Calculated properties

At the r2SCAN meta-GGA level, Y3Mg3RhPtCu (P-6) shows a shear elastic modulus of 24.3 GPa, a tensile modulus of 66.1 GPa, a Poisson's ratio ν of 0.36, a theoretical density of 6.18 g/cc, an inverse volume compressibility of 79.6 GPa and a universal anisotropy index (5G_V/G_R + K_V/K_R − 6) of 0.48.